{"compound": "polycrystalline CsCl-type RhAl interconnect line with a 1 nm nonconducting liner", "system": "trench twice as deep as wide, 295 K, diffuse walls, grain length three times the conductor's width", "method": "LAK + a Boltzmann-Landauer line model", "remark": "not checked against measurements; some of the line model's inputs missed their lab checks; the grain boundaries' resistance may not be converged", "resistance per length (12 nm wide trench) [Ω/μm]": 1460}
{"compound": "H3PO4-assisted water attack on SiF3–OB(OH)2 with Si–O bond rupture in the aqueous phase (molecular model of borosilicate glass)", "system": "associative attack at 1 molar etchant, with 3 more water molecules included explicitly", "method": "PBE0-D3(BJ)/SMD//B3LYP-D4", "remark": "this method missed its lab check", "Gibbs energy barrier at 25 °C (largest rise from the reactants or any minimum reached first) [kJ/mol]": 39.8, "log10 of the Eyring rate per bond in s⁻¹ (25 °C, 1 mol/L of etchant)": 5.8}
{"compound": "MeOH adsorbed on Si(100)-(2×1), with one H on each dimer atom", "system": "molecular adsorbate, areal density 0.85 nm⁻²", "method": "RPA@PBEsol//r²SCAN+rVV10", "remark": "not checked against measurements", "adsorption energy (negative if bound) [eV]": -0.20}
{"compound": "CW", "space_group": "#187", "system": "slip by 1/3[2-1-10] on the (01-11) plane", "method": "RPBE on r²SCAN geometries", "remark": "not checked against measurements", "unstable stacking fault energy (relaxed only along the normal) [mJ/m²]": 3304}
{"compound": "Hf(NEt2)4 adsorbed on hydroxylated α-Al2O3(0001), with 15.3 bridging OH per nm²", "system": "molecular adsorbate, areal density 0.73 nm⁻²", "method": "r²SCAN+rVV10", "deformation energy of the surface [eV]": 0.03, "deformation energy of the adsorbate [eV]": 0.15, "interaction energy of the deformed adsorbate and surface [eV]": -1.39, "nonlocal dispersion term of the adsorption energy [eV]": -0.90}
{"compound": "reaction of SiF3-NH2 (SiN cluster model) with liquid water to break the Si-N bond", "system": "in neat water with 3 additional explicit waters, associative route", "method": "LC-ωPBE-D3(BJ)/SMD//B3LYP-D4", "remark": "this method missed its lab check; the change with temperature is unreliable; ωB97M-V's Si-N barriers are far below those from measured etch rates", "log10 of the Eyring rate per bond in s⁻¹ (80 °C, in pure water)": 6.6, "log10 of the Eyring rate per bond in s⁻¹ (160 °C, in pure water)": 8.0}
{"compound": "RP Ca3Hf2O7", "system": "cell and ions fully relaxed at 0 GPa, Cmc2₁, Ruddlesden-Popper prototype axes ordered a ≤ b", "method": "PBEsol on r²SCAN+rVV10 geometries", "remark": "not checked against measurements", "mean Born effective charge of Ca along a [e]": 2.37, "mean Born effective charge of Ca along b [e]": 2.37, "mean Born effective charge of Ca along c [e]": 2.47, "mean Born effective charge of Hf along a [e]": 5.55, "mean Born effective charge of Hf along b [e]": 5.55, "mean Born effective charge of Hf along c [e]": 5.11}
{"compound": "rutile-phase TiO2", "system": "(110) film at -1% biaxial strain, space group Imma, the ideal rutile cell's axes a ≤ b, single domain at 0 K and fixed strain", "method": "DFT-PBEsol", "remark": "the same calculation in r2SCAN+rVV10 missed its lab check; undoped rutile TiO2 comes out much too soft", "lowest principal static permittivity": 111, "middle principal static permittivity": 171, "highest principal static permittivity": 280}
{"compound": "reaction Ni(Cp)* → Ni(cyclo[CCHCHCHCH])* + H* on Al/Ni-terminated NiAl(110) precovered with 3.2 I per nm²", "system": "surface cell area 0.94 nm²", "method": "optB88-vdW//rev-vdW-DF2", "remark": "the same calculation in rev-vdW-DF2 missed its lab check on clean surfaces' barriers; the barrier may be too high, as the path starts above the reactants' lowest state", "activation barrier from the adsorbed reactant [eV]": 2.14, "reverse activation barrier from the separately adsorbed products [eV]": 1.05}
{"compound": "low-density a-InGaZnO4 model with ρ = 5.53 g·cm⁻³", "system": "O atom (bonded to 1 In, 1 Ga and 2 Zn; 2.59 Å from the defect) at an O vacancy holding two H (charge 0; as two H on metals; the missing O was bonded to 2 In and 1 Zn; nearest metals In at 2.0 Å, Zn at 2.1 Å, In at 2.1 Å, Zn at 3.6 Å and Zn at 3.6 Å)", "method": "DFT-r2SCAN", "remark": "such values missed their lab check; a learned potential made the glass; the sign means little, as η is near 1", "quadrupole coupling C_Q of ¹⁷O [MHz]": -2.69, "field-gradient asymmetry η": 0.93}
{"compound": "Ni(CH2CHCH)Cp adsorbed on Ni(111)", "method": "r²SCAN+rVV10//rev-vdW-DF2", "remark": "the same calculation in rev-vdW-DF2 missed its lab check", "formation energy (against Ni(s), CH4(g) and H2(g)) [eV]": 8.47}
{"compound": "SiH3I adsorbed on Si-terminated TaSi2(10-12)", "method": "detailed balance with unit sticking on rev-vdW-DF2", "remark": "this method missed its lab check on binding energies", "log10 of the desorption rate constant in s⁻¹ (200 °C)": 11.5, "log10 of the desorption rate constant in s⁻¹ (300 °C)": 12.1, "log10 of the desorption rate constant in s⁻¹ (400 °C)": 12.5}
{"compound": "a vacancy of O at the 180° domain wall on (010) in polar orthorhombic (Pca21) Hf0.5Zr0.5O2", "system": "with the tetragonal pattern kept and the polar layers in register, cations ordered in planes that alternate along c, at +1% biaxial strain across the polar axis, charge 0, defect at (0.25, 0.75, 0.25) of the non-polar parent's cell, 3-fold O site, one defect per 53 Å² of wall, wall moving with oxygen staying in its cation tetrahedron", "method": "PBEsol on r²SCAN+rVV10 geometries", "remark": "not checked against measurements", "barrier for the wall to step through the defect (easier direction) [eV]": 0.062, "barrier for the wall to step through the defect (harder direction) [eV]": 0.091, "highest overall climb for the wall to pass the defect (easier direction) [eV]": 0.247, "highest overall climb for the wall to pass the defect (harder direction) [eV]": 0.261, "barrier for the same area of wall without the defect [eV]": 0.179}
{"compound": "beta-N4Si3", "system": "Si(i), charge -3, spin 1/2, about C3h symmetry, nucleus: Si with 3 Si at 2.34 Å, part of the defect and with the most spin", "method": "DFT-HSE06", "remark": "the isotropic part lacks core polarization", "isotropic ²⁹Si hyperfine coupling a [MHz]": -44.4, "axial ²⁹Si hyperfine coupling b (A∥ = a + 2b) [MHz]": -71.0}
{"compound": "Al3Ru2", "space_group": "#139", "system": "V(Al)", "method": "r²SCAN + transition-state theory with r²SCAN vibrations", "remark": "this method missed its lab check on diffusion in compounds; a lower path may exist; uses lower magnetic states in which it wasn't relaxed", "log10 of the defect's own diffusion coefficient in cm²/s at 300 °C (along c)": -19.7}
{"compound": "zincblende CdS", "space_group": "#216", "system": "W(Cd)", "method": "r²SCAN with HSE06 band edges", "remark": "an unsure finite-size correction; a charge may not be stable; such peaks were too low in GaN", "emission peak if radiative (electron capture at charge +3) [eV]": 1.37}
{"compound": "wurtzite AlN", "space_group": "#186", "system": "(O(N) + B(Al)) complex, charge +1, Cs symmetry, local vibrational mode: the 2nd highest of 2", "method": "DFT-r2SCAN", "remark": "may lie within the host's longitudinal optical band", "share of the mode's kinetic energy (on the defect's B)": 0.57, "share of the mode's kinetic energy (on an N 1.53 Å from the defect's B, the highest in share of 3 such)": 0.11, "share of the mode's kinetic energy (on an N 1.53 Å from the defect's B, the 2nd highest in share of 3 such)": 0.09, "share of the mode's kinetic energy (on an N 1.53 Å from the defect's B, the 3rd highest in share of 3 such)": 0.03, "angle of the motion from the c axis (for the defect's B) [degrees]": 28}
{"compound": "isolated neutral Cr–La atom pair", "system": "μ < 0 if La is δ−, lowest-energy electronic solution found", "method": "scalar-relativistic r²SCAN", "dipole moment (1.3 Å apart) [D]": 1.06, "dipole moment (1.4 Å apart) [D]": 1.07, "dipole moment (1.5 Å apart) [D]": 1.06, "dipole moment (1.6 Å apart) [D]": 1.19, "dipole moment (1.8 Å apart) [D]": 4.12, "dipole moment (2 Å apart) [D]": 4.23}
{"compound": "isolated neutral Kr–Tl atom pair", "system": "lowest-lying electronic state obtained", "method": "scalar-relativistic r²SCAN", "energy of the next electron configuration found above the lowest (0.9 Å apart) [eV]": 0.91, "energy of the next electron configuration found above the lowest (2.8 Å apart) [eV]": 0.96, "energy of the next electron configuration found above the lowest (3 Å apart) [eV]": 0.70, "energy of the next electron configuration found above the lowest (3.25 Å apart) [eV]": 0.45, "energy of the next electron configuration found above the lowest (3.5 Å apart) [eV]": 0.28}
{"compound": "clean AlN(10-10)", "system": "reaction Be (adatom) + Al (top layer) → Be (top layer) + Al (adatom) (incorporation of an adatom), 1.23 nm² cell", "method": "r²SCAN+rVV10", "mean length of the Be atom's bonds to the host (as an adatom) [Å]": 2.30, "mean length of the Be atom's bonds to the host (in the top layer) [Å]": 1.68}
{"compound": "monoclinic HfO2", "space_group": "#14", "system": "H(O), Wyckoff 4e, neighbour shell 3 × Hf + 1 × O, d_avg = 2.19 Å", "method": "r²SCAN with HSE06 band edges + a polaron self-interaction correction", "remark": "a charge may not be stable; this method missed its lab check on levels", "zero phonon line (hole capture at charge 0) [eV]": 5.02, "relaxation energy (hole capture at charge 0) [eV]": 0.89, "mean phonon energy (hole capture at charge 0) [meV]": 64, "lower bound on the Huang Rhys factor (hole capture at charge 0)": 13.9, "classical barrier to nonradiative capture (hole capture at charge 0) [eV]": 4.82, "emission width at 300 K (hole capture at charge 0) [eV]": 0.61}
{"compound": "wurtzite GaN with Lu on 16.7% of the cation sites", "system": "(0001) film at 0% biaxial strain, one quasi-random Ga40Lu8N48 cell", "method": "DFT-r2SCAN", "remark": "not checked against measurements", "lattice constant a [Å]": 3.272, "lattice constant c [Å]": 5.242}
{"compound": "HfN", "space_group": "#225", "system": "vacancy-mediated Li diffusion, Hf-site substitutional–vacancy pair, vacancy also on the Hf site", "method": "PBEsol on r²SCAN geometries", "remark": "not checked against measurements", "solute-vacancy binding energy (positive if they attract) [eV]": 0.00}
{"compound": "β-ZrF4(100) with one added ZrF4 unit", "system": "reaction Zr* + 4 F* + C2H6(g) → ZrF3(C2H5)(g) + HF(g) at the added Zr atom (originally bonded to 6 F), 1.54 nm² cell", "method": "rev-vdW-DF2//r²SCAN+rVV10", "remark": "r2SCAN+rVV10 missed its lab check on which materials etch", "overall reaction energy per atom removed [eV]": 3.72}
{"compound": "amorphous multicomponent oxide with In, Ga and Zn cations in a mole ratio of 2:1:3", "system": "O atom (bonded to 1 In and 3 Zn at 1.91 to 2.20 Å), quenched structure 2, no defects", "method": "HSE06 on r²SCAN geometries", "remark": "such values missed their lab check; a learned potential made the glass", "quadrupole coupling C_Q of ¹⁷O [MHz]": 3.27}
{"compound": "C11b-WSi2 (114)[1-10] STGB with interstitial N", "system": "solute concentration at the boundary of 1 atom/0.82 nm²", "method": "DFT-r2SCAN", "remark": "not checked against measurements", "segregation energy from an interstitial site in bulk WSi2 (negative if bound) (most stable site) [eV]": -2.63}
{"compound": "gas-phase proton-transfer reaction AlF3 + HCOOH → Al(HCOO)F2 + HF", "method": "transition-state theory with Eckart tunneling on PBE0-D3(BJ)//ωB97X-D3(BJ)", "remark": "the same calculation in ωB97M-V missed its lab check on rates; overstated, as the saddle lies below the reactants; the pair may be trapped as a complex", "log10 of the rate constant in cm³ molecule⁻¹ s⁻¹ (100 °C, high-pressure limit)": -9.4, "log10 of the rate constant in cm³ molecule⁻¹ s⁻¹ (200 °C, high-pressure limit)": -9.6, "log10 of the rate constant in cm³ molecule⁻¹ s⁻¹ (300 °C, high-pressure limit)": -10.1, "log10 of the rate constant in cm³ molecule⁻¹ s⁻¹ (400 °C, high-pressure limit)": -10.6}
{"compound": "dissociative attachment process e + NiF3 → F⁻ + NiF2 in the gas phase", "method": "r²SCAN-D4//ωB97X-D3(BJ)", "remark": "not checked against measurements", "thermochemical threshold energy at 0 K [eV]": -0.78}
{"compound": "gaseous MnI3", "system": "name: manganese triiodide", "method": "CCSD(T)//ωB97X-D3(BJ)", "remark": "not checked against measurements; includes a large, rough spin-orbit shift; probably a little low, as the bonds to iodine come out too short", "anion vertical detachment energy [eV]": 4.79}
{"compound": "C36 TaZn2", "space_group": "P63/mmc", "method": "rev-vdW-DF2", "volume [Å³ per atom]": 15}
{"compound": "N on O's site in amorphous In-Ga-Zn oxide (In:Ga:Zn = 1:4:1)", "system": "at an O site originally bonded to Ga at 1.83 Å, Ga at 1.92 Å, Ga at 2.15 Å", "method": "DFT-HSE06", "remark": "a learned potential made the glass; not checked against measurements, and a related check on crystals missed; a single hole may be bound too weakly; one site in one model; includes a lasting rearrangement of the glass", "transition level below conduction band (+1/0) [eV]": 0.89, "transition level above valence band (+1/0) [eV]": 2.10}
{"compound": "amorphous In-Ga-Zn oxide (In:Ga:Zn = 2:3:1)", "system": "O atom (bonded to 3 Ga; 3.70 Å from the defect) at an O vacancy (charge 0; the missing O was bonded to 1 In and 2 Ga; nearest metals In at 1.4 Å, Ga at 2.0 Å, Ga at 2.5 Å, Zn at 3.5 Å and Ga at 3.5 Å)", "method": "HSE06 on r²SCAN geometries", "remark": "such values missed their lab check; a learned potential made the glass", "quadrupole coupling C_Q of ¹⁷O [MHz]": 5.08}